amorphous In2O3, O atom (bonded to 4 In at 2.11 to 2.40 Å), defect-free, quenched sample 4 | LAK on r2SCAN geometries (remark: such values missed their lab check; a learned potential made the glass) | quadrupole coupling C_Q of ¹⁷O -1.92 MHz
N-covered Cu(111) surface (atomic N adlayer), 0.9 nm² of surface per periodic cell | optB88-vdW//rev-vdW-DF2 | mean formation energy per adsorbate (1.1 per nm², against N2(g)) 1.32 eV